DFT results

Within PET-OMat-S (machine-learned potential), FeNiAg2 (P4mm) is found to have a bulk modulus of 112 GPa. Within DFT (PBEsol), ordered Cd0.375Zn0.625S0.75Te0.25 (P3m1) is found to have a bulk modulus of 62 GPa. ordered HgIn0.5Al0.5Cl2 (Cm) was studied in DFT (PBEsol), where its bulk modulus equals 10 GPa. Within rigid-ion Morse (force field), NiTiO3 (Pnma) is found to have a bulk modulus of 189 GPa. Hf3RhMn2Al3 (P-62m) was studied in r2SCAN meta-GGA, where its bulk modulus equals 123 GPa. CdGa2 (I4/mmm) (fixed InGa2 cell) was studied in HSE06 hybrid DFT (remark: doubtful: it relaxed to a cell whose proportions differ from the given one's by over 8%), where its bulk modulus equals 35 GPa. Within r2SCAN meta-GGA, Ti4CoZn3 (P4/mmm) is found to have a bulk modulus of 138 GPa. Within SevenNet-0 (machine-learned potential), ScTi2NiO6 (R3) is found to have a bulk modulus of 162 GPa. TlRuCrO6 (P-31c) was studied in SevenNet-0 (machine-learned potential), where its bulk modulus equals 81 GPa. Within PET-OMAD-S (machine-learned potential), RbCdBiBr6 (P312) is found to have a bulk modulus of 11 GPa. LaFe2Si (P63/mmc) was studied in HSE06 hybrid DFT (remark: doubtful: the cell isn't fully relaxed), where its bulk modulus equals 75 GPa. Within DFT (PBEsol), MnSe (P63/mmc) (remark: not the ground state) is found to have a bulk modulus of 44 GPa.